{"compound": "Si diffusion within the Σ5 symmetric tilt grain boundary with (310) boundary plane and [001] tilt axis in fcc Al", "method": "r2SCAN", "remark": "this method missed its lab check", "energy difference between substitutional Si and the most stable state of Si there [eV]": 0.00, "ΔE(Si_Al–V_Al) vs. the lowest-energy Si configuration there [eV]": 0.47, "relative energy of the Si interstitial or interstitialcy, referenced to the most stable Si state there [eV]": 0.20}
{"compound": "Si diffusion along the coincidence interface of Ru(0001) with Ti-terminated TiN(111)", "system": "matched at 16:13 surface cells, rotated by 13.9°, TiN strained by 0.3% and 0.3%", "method": "RPBE", "remark": "the same calculation in r2SCAN missed its lab check; an idealized interface", "energy difference between substitutional Si and the most stable state of Si there [eV]": 0.00, "ΔE(Si_Ru–V_Ru) vs. the lowest-energy Si configuration there [eV]": 1.39}
{"compound": "Si diffusion along the Σ9 (221)[1-10] symmetric tilt grain boundary in fcc Ir", "method": "PBEsol", "remark": "the same calculation in r2SCAN missed its lab check", "energy difference between substitutional Si and the most stable state of Si there [eV]": 0.01, "ΔE(Si_Ir–V_Ir) vs. the lowest-energy Si configuration there [eV]": 1.32, "relative energy of the Si interstitial or interstitialcy, referenced to the most stable Si state there [eV]": 0.00}
{"compound": "Si diffusion along the Σ19 (116)[1-10] symmetric tilt grain boundary in bcc Mo", "method": "PBEsol", "remark": "the same calculation in r2SCAN missed its lab check", "energy difference between substitutional Si and the most stable state of Si there [eV]": 0.00, "ΔE(Si_Mo–V_Mo) vs. the lowest-energy Si configuration there [eV]": 0.77, "relative energy of the Si interstitial or interstitialcy, referenced to the most stable Si state there [eV]": 0.31}